Computed values

- amorphous HfO₂ with 6.7×10¹⁴ OH/cm², reaction CH3S* + H* → MeSH at a full inhibitor layer of methanethiol (bound by MeSH + OH* → CH3S* + H2O; 3.3 per nm²), lateral cell area: 1.19 nm²: r2SCAN+rVV10 (remark: an unconfirmed saddle; one patch of a glass that a learned potential made) dTS(H–S) of the bond formed in the reaction 1.43 angstrom, O–H separation at the saddle point for the bond that breaks 1.67 angstrom, shorter of the two scissile sulfur–hafnium bond distances at the transition state 2.77 angstrom, sulfur–hafnium distance in the transition state for the longer of the two such bonds broken in the reaction 3.13 angstrom, lower bound for the imaginary normal-mode frequency of the first-order saddle point 52 1/cm
- substrate-free ZrO₂ film with a thickness of 6 cation layers, cut parallel to the (001) plane of the polar Pca21 crystal, 2 × (2 F in place of one O) on each side of the 27 Å² cell, polar c-axis, sides named by the as-cut polarization direction: HSE06 on r2SCAN+rVV10 geometries (remark: not checked against measurements; the film left that phase as it relaxed, and what it became depends on the search; the k-mesh can miss a band edge) ionization energy (IE) of the surface toward which the polarization points 8.67 eV, ionization energy of the negative polar surface 8.67 eV, Eea (positively polarised face) 3.09 eV, Eea (negatively polarised face) 3.09 eV, calculated band gap (counting any surface states) 5.58 eV
- bare TiN(100) versus amorphous SiO₂ with 4.1 OH per nm², initial uptake of Mo(C6H6)2 after the inhibitor aniline (100 Pa; a layer with a one-molecule gap in each cell wherever it stays), precursor supplied at 10 Pa: transition-state theory on r2SCAN+rVV10 (no better than guessing on published processes) (remark: this method missed its lab check on sticking probabilities; first steps on ideal surfaces, not a film's selectivity; one patch of a glass that a learned potential made; the limits are for a further step that takes 1 s or no time; the slab has a lower form; this approach missed its lab check on selectivity; uptake on SiO2 may be too low; uptake on TiN(100) is rough) lower limit of log10 of the uptake rate on TiN(100) over that on SiO₂ at 150 °C -2.8, lower limit of log10 of the uptake rate on TiN(100) over that on SiO₂ at 250 °C -2.1, lower limit of log10 of the uptake rate on TiN(100) over that on SiO₂ at 350 °C -1.7, log10 of the TiN(100)/SiO₂ uptake rate ratio, upper limit, at 150 °C 0.2, log10 of the TiN(100)/SiO₂ uptake rate ratio, upper limit, at 250 °C 2.8, log10 of the TiN(100)/SiO₂ uptake rate ratio, upper limit, at 350 °C 4.7
- aqueous Si–N bond cleavage by HF at a SiF-NH corner site of the Si₄(NH)₆ cage model of silicon nitride (other corners H-terminated), plus 3 explicit H2O, etchant conc. 1 M, proceeding associatively: ωB97M-V/C-PCM//B3LYP-D4 (remark: this method missed its lab check) ΔG(separated reactants → reactant complex) at 25 °C 22.0 kJ/mol, relative Gibbs energy of TS1 (Si-F formation, 25 °C, separated reactants taken as zero) 41.0 kJ/mol, G(first intermediate, adduct) − G(separated reactants) at 25 °C -32.2 kJ/mol, Gibbs energy ΔG of the 2nd intermediate (addition complex) relative to the infinitely separated reactants at 25 °C -31.7 kJ/mol, G(product complex) − G(separated reactants) at 25 °C -112.9 kJ/mol